{"compound": "t-phase ZrO2 (P42/nmc) with 6.25% Tb (cation-site basis) and 1.56% compensating O vacancies (O-site basis)", "system": "zero external stress, random alloy modelled by one Zr30Tb2O63 SQS", "method": "LDA", "remark": "the same calculation in r2SCAN+rVV10 missed its lab check", "mean strain-clamped static permittivity, electronic plus ionic": 35.9, "smallest principal component of the clamped static dielectric tensor": 23.8, "intermediate principal value of the clamped static dielectric tensor": 39.8, "largest principal low-frequency dielectric constant, clamped (fixed strain)": 44.0}
{"compound": "bare Pt(111)", "system": "one impact of a neutral 14.3 eV Xe atom, incident at 45° from the normal, on a line that passes 1.17 Å from Pt at the top and 1.94 Å from Pt at the top, slab at 0 K", "method": "r²SCAN molecular dynamics", "remark": "one trajectory, not a mean", "kinetic energy of all atoms neither sputtered nor reflected at the end of the run (338 fs) [eV]": 2.88, "potential energy change at the end of the simulation (338 fs) [eV]": 2.17, "accumulated damping loss E_damp to the surrounding solid at the last time step (t = 338 fs) [eV]": 1.77}
{"compound": "one Li atom on substrate-free monolayer 1H-MoSe2 with a Mo-centred vacancy complex that includes all six Se neighbours, three from each face", "system": "adsorption minimum, periodically repeated 74-atom sheet", "method": "r²SCAN+rVV10", "E_HOMO − E_vac (atom side) [eV]": -5.37, "LUMO energy relative to the vacuum level on the atom's side [eV]": -5.18}
{"compound": "O vacancy with one H inside, in amorphous GaZnO (cation ratio Ga:Zn = 2:1)", "system": "mean over sites, Fermi level at the conduction band minimum, against ½O2 and ½H2", "method": "HSE06", "remark": "a learned potential made the glass; not checked against measurements; some of its traps are shallow in r2SCAN, and may ionise in a larger cell", "formation energy at charge -1 [eV]": 4.35}
{"compound": "BuSH adsorbed on Si(100)-(2×1), with one OH and one H on each dimer, and every OH on the same side of the row", "system": "coverage 0.85 per nm², intact", "method": "HSE06-D3//r²SCAN+rVV10", "remark": "not checked against measurements", "E_ads (negative for stable adsorption) [eV]": -0.71}
{"compound": "gaseous CdI", "system": "name: cadmium monoiodide", "method": "ωB97X-D3(BJ)", "zero-point vibrational energy [eV]": 0.012, "vibrational constant ωe [1/cm]": 192}
{"compound": "gas-phase reaction Si(NMe2)3(NSi2H6) → Si(NMe2)3 + NSi2H6", "system": "NSi2H6: disilylamido", "method": "a collision-limit estimate on ωB97M(2)//PBE0-D3(BJ)", "remark": "not checked against measurements", "upper-limit estimate of log10(k∞ / s⁻¹) at T = 200 °C": -34.7, "upper-limit estimate of log10(k∞ / s⁻¹) at T = 300 °C": -25.0, "upper-limit estimate of log10(k∞ / s⁻¹) at T = 400 °C": -18.2}
{"compound": "amorphous SiO2 with 4.1 OH per nm²", "system": "reaction [C2H3O2]* + Hf(MeCp)2Me(OMe) → Me* + [C2H3O2]Hf(MeCp)2(OMe) (Hf(MeCp)2Me(OMe) = methoxo(methyl)bis(methylcyclopentadienyl)hafnium) at a full inhibitor layer of acetic acid (bound by AcOH + OH* → C2H3O2* + H2O; 3.4 per nm²), less one molecule per cell,, 1.45 nm² cell", "method": "rev-vdW-DF2//r²SCAN+rVV10", "remark": "not checked against measurements; an unconfirmed saddle; one patch of a glass that a learned potential made; the slab has a lower form", "apparent activation energy relative to the separated reactants [eV]": 1.15, "reaction barrier from the adsorbed state [eV]": 2.12}
{"compound": "gaseous BeO", "system": "name: beryllium monoxide", "method": "r²SCAN-D4//ωB97X-D3(BJ)", "remark": "not checked against measurements", "IP_vert [eV]": 9.97, "adiabatic ionization potential [eV]": 9.74, "vertical EA [eV]": 2.25, "adiabatic electron affinity (AEA) [eV]": 2.31, "vertical detachment energy of the anion [eV]": 2.32}
{"compound": "Al", "space_group": "Fm-3m", "system": "unsupported nanowire of diameter 0.45 nm with its axis along [111], made, 7-atom repeat unit", "method": "PBEsol on rescaled r²SCAN geometries", "remark": "not checked against measurements", "excess energy with respect to bulk at 0 K [eV per atom]": 1.185, "excess energy per unit nominal surface area at 0 K [J m⁻²]": 1.33}
{"compound": "gas-phase reaction Ti(nPr)4 → TiH(nPr)3 + propene", "method": "r²SCAN-D4//PBE0-D3(BJ)", "remark": "not checked against measurements", "enthalpy change of the reaction at 298 K [kJ mol⁻¹]": 125.7}
{"compound": "low-density amorphous InGaZnO4 (4.75 g/cm³)", "system": "In atom (bonded to 5 O at 2.05 to 2.31 Å), quenched, defect-free, sample ID 5", "method": "HSE06 on r²SCAN geometries", "remark": "such values missed their lab check, which had only other elements; a learned potential made the glass", "¹¹⁵In nuclear quadrupole coupling constant (C_Q) [MHz]": -284}
{"compound": "electron-attachment-induced fragmentation of vapor-phase ZrHCl into ZrCl⁻ and neutral H", "method": "r²SCAN-D4//ωB97X-D3(BJ)", "remark": "not checked against measurements", "0 K thermochemical threshold energy [eV]": 2.07}
{"compound": "bare Cu(100)", "system": "ordered monolayer of the thiol C6H6S (R-SH → RS* + ½ H2, R = phenyl), 4.51 molecules per nm², 2 per cell", "method": "optB88-vdW on rev-vdW-DF2 geometries", "remark": "not checked against measurements; noisy by about 0.05 eV", "work function of the bare surface [eV]": 4.83}
{"compound": "atom of oxygen bound to the Si-terminated (112) face of tetragonal MoSi2 already covered with 16.9 extra silicon atoms per square nanometer", "system": "1.24 nm² surface supercell", "method": "rev-vdW-DF2", "remark": "this method missed its lab check on clean surfaces; the surface itself rearranges; the layer rearranges into a lower form than its reference", "E_f (vs. H2O(g), H2(g)) [eV]": -1.70, "coverage-induced change in adsorption energy from the clean surface (positive if weaker) [eV]": -0.81}
{"compound": "hydrogenated amorphous silicon carbonitride (a-SiCN:H, 39 at.% H, Si36N22C28H54 cell)", "system": "reaction Si-H + H2 → Si-H + H2 of one molecule with one Si-H bond, at one Si–H bond of length 1.48 Å chosen for a low saddle-point energy, with nearest neighbours 1 H and 3 C for the attacked atom and 1 Si for the leaving atom", "method": "rev-vdW-DF2 on r²SCAN+rVV10 geometries", "remark": "barely checked against measurements; the glass is a bond-switching model; other bonds change too; probably about 0.2 eV too low, to judge by coupled cluster on molecules; the highest of 2 saddles", "transition-state energy relative to the gas-phase molecule and pristine glass [eV]": 1.71, "reaction barrier measured from the molecule's most stable state beside the bond [eV]": 1.48}
{"compound": "MoBr(CO)2 + Br⁻ channel of DEA to gaseous MoBr2(CO)2", "method": "ωB97M-V//ωB97X-D3(BJ)", "remark": "not checked against measurements; a ground state's spin is unsure", "0 K thermochemical threshold energy [eV]": 0.10}
{"compound": "isolated neutral Zn–Os atom pair", "system": "lowest-energy spin-unrestricted solution found", "method": "scalar-relativistic r²SCAN", "net number of unpaired spins at a separation of 0.8 Å": 0.00, "net number of unpaired spins at a separation of 0.9 Å": 0.00, "net number of unpaired spins at a separation of 1 Å": 0.00, "net number of unpaired spins at a separation of 1.1 Å": 0.00, "net number of unpaired spins at a separation of 1.2 Å": 0.00, "net number of unpaired spins at a separation of 1.3 Å": 0.00}
{"compound": "loss of one Cl atom from adsorbed Al(C2H5)Cl2 to the surface, forming Al(C2H5)Cl* and Cl*, on Al-terminated Al3Ta(110)", "method": "RPBE//rev-vdW-DF2", "remark": "this method puts whole depositions too far uphill", "reaction energy for separately adsorbed reactants and products [eV]": 0.35}
{"compound": "hydrogen adatom on free-standing single-layer 1T-ZrS2", "method": "r²SCAN+rVV10", "remark": "depends on the cell's size; not checked against measurements", "binding energy of the free neutral atom to the sheet (positive if bound) [eV]": 1.58}
{"compound": "beta-N4Si3", "space_group": "P63/m", "system": "vacancy–Ge defect pair (VN–GeSi), charge -2, spin 1/2, on the N site with 3 Si at a mean 1.74 Å, about Cs symmetry, nucleus: Si with 4 N at 1.72 to 1.75 Å, 5.16 Å from the atom with the most spin, mean of 2 alike", "method": "HSE06", "remark": "the isotropic part lacks core polarization", "²⁹Si HFC Axx (principal value of smallest magnitude) [MHz]": -3.92, "intermediate-magnitude principal value of the ²⁹Si hyperfine tensor [MHz]": -4.23, "²⁹Si A-tensor eigenvalue of greatest magnitude [MHz]": -6.71}
{"compound": "bare (110)-oriented molybdenum surface", "system": "N atom (bonded to 2 C, and to Mo of the surface) of intact adsorbed pyridine, 0.89 nm⁻² coverage", "method": "r²SCAN+rVV10", "smallest bonded N–C distance [Å]": 1.38, "maximum N–C bond length [Å]": 1.41, "N–Mo bond length to the surface [Å]": 2.08, "vertical position with respect to the top non-H surface atom prior to adsorption [Å]": 2.1}
{"compound": "Cu(CH3CH(CH2)CH3) adsorbed on Al-terminated θ-CuAl2(001)", "method": "RPBE//rev-vdW-DF2", "remark": "the same calculation in rev-vdW-DF2 missed its lab check", "energy of formation from Cu(s), CH4(g) and H2(g) [eV]": 3.30}
{"compound": "amorphous In2O3", "system": "O atom (bonded to 4 In at 2.15 to 2.38 Å), quenched, defect-free, sample ID 4", "method": "HSE06 on r²SCAN geometries", "remark": "such values missed their lab check; a learned potential made the glass", "electric quadrupole coupling constant C_Q of the O-17 nucleus [MHz]": -2.78}
{"compound": "amorphous phase of In-Ga-Zn-O with 10:1:1 cation stoichiometry", "system": "O atom (bonded to 4 In; 2.60 Å from the defect) at interstitial H (charge +1; as a hydroxyl; nearest metals In at 2.7 Å, In at 2.7 Å, In at 2.8 Å, In at 2.8 Å and In at 2.9 Å)", "method": "LAK on r²SCAN geometries", "remark": "such values missed their lab check; a learned potential made the glass", "electric quadrupole coupling constant C_Q of the O-17 nucleus [MHz]": -1.67}
{"compound": "Si(CH3)3(N(C(CH3)(NCH3))(CH3)) adsorbed on Ru(0001)", "method": "detailed balance with unit sticking on optB88-vdW//rev-vdW-DF2", "remark": "the same calculation in rev-vdW-DF2 missed its lab check on binding energies", "log10(k_des/s⁻¹) at 200 °C": -0.1, "log10(k_des/s⁻¹) at 300 °C": 3.7, "log10(k_des/s⁻¹) at 400 °C": 6.4}
{"compound": "As in place of one Ti atom 4.0 Å below the Al-terminated Al3Ti(110) surface", "system": "As relaxes off the site", "method": "rev-vdW-DF2", "remark": "this method missed its lab check on pure metals", "reaction energy of As-for-Ti substitution by AsH3 gas, with 3/2 H2(g) and solid Ti as by-products [eV]": 0.87}
{"compound": "TaCl5/NiAl(110), clean surface", "system": "molecular adsorbate, areal density 1.08 nm⁻²", "method": "rev-vdW-DF2", "closest bonding distance of adsorbate Ta to surface Ni [Å]": 2.44}
{"compound": "gas-phase reaction YHCl2 → YCl2 + H", "method": "ωB97M-V//PBE0-D3(BJ)", "remark": "not checked against measurements", "BDE at 298 K [kJ mol⁻¹]": 302.8, "reaction Gibbs free energy at 298 K and 1 bar [kJ mol⁻¹]": 272, "reaction Gibbs free energy at 500 K and 1 bar [kJ mol⁻¹]": 251, "reaction Gibbs free energy at 700 K and 1 bar [kJ mol⁻¹]": 229}
{"compound": "dissociation of adsorbed BBB into adsorbed B2 and B on the Co/Si-terminated CoSi(100) surface", "method": "harmonic transition-state theory on RPBE//rev-vdW-DF2", "remark": "the surface itself rearranges; an adsorbed atom has sunk below the surface; the saddle has no imaginary mode on a rigid slab", "log10 of the forward rate constant in s⁻¹ at 200 °C": 1.8, "log10 of the forward rate constant in s⁻¹ at 300 °C": 3.8, "log10 of the forward rate constant in s⁻¹ at 400 °C": 5.2}
{"compound": "zinc-blende AlP", "space_group": "F-43m", "system": "interstitial Ru, with the pure elements as reservoirs", "method": "r²SCAN with HSE06 band edges", "remark": "a lower state may be missing; not checked against measurements", "formation energy ΔEf with the Fermi level at the center of the bandgap [eV]": 2.02, "equilibrium charge state for a mid-gap Fermi level [e]": 1}
{"compound": "aqueous half-reaction [Ru(OH)(H2O)5]²⁺ + e⁻ ⇌ [Ru(OH)(H2O)5]⁺", "method": "ωB97M-V/C-PCM//B3LYP-D4 with no outer waters and a literature proton hydration energy", "remark": "the same calculation in ωB97M-V/SMD missed its lab check", "standard redox potential (vs. SHE) [V]": 0.53}